Simulation summary

Formula & Case & Method & Shortest Re-Re internuclear distance in the cluster [Å] & Closest contact with a surface F atom [Å] & Overall charge state of the cluster from Bader charge analysis [e] & Total Hirshfeld spin moment of the cluster [μ_B] & Metal–support adhesion energy of the whole cluster, with the free cluster held in its adsorbed shape (positive if bound) [eV] \\
\hline
Re_3 on α-cristobalite SiO$_2$(101) with 4.9 F/nm² & lowest heaped or upright form & r2SCAN+rVV10 & 2.19 & 2.40 & 0.13 & 1.2 & 0.79 \\